PBE run on (131)-oriented Ti2WC3 surface in C2/m finished: PBE barrier to dissociative adsorption of gas-phase H2 = 0.60 eV, ΔE‡ for H2 dissociation relative to the adsorbed molecule (GGA-PBE) = 0.71 eV, PBE H2 dissociation transition state energy E_TS = 0.60 eV, PBE-calculated adsorption energy E_ad for molecularly adsorbed H2 = -0.12 eV, PBE final-state energy E_FS for H2 dissociation into adjacent fragments = 0.58 eV